DFT results

rhombohedral perovskite AlBiO₃, vacancy on the O sublattice, defect formation energy minimized over growth conditions by r2SCAN with HSE06 band edges => formation energy with Fermi level at valence band top (charge +2) -2.84 eV, formation energy with Fermi level at valence band top (charge +1) 0.28 eV, formation energy with Fermi level at valence band top (charge 0) 3.11 eV, formation energy with Fermi level at valence band top (charge -1) 7.22 eV, formation energy with Fermi level at valence band top (charge -2) 10.94 eV, formation energy with Fermi level at valence band top (charge -3) 15.27 eV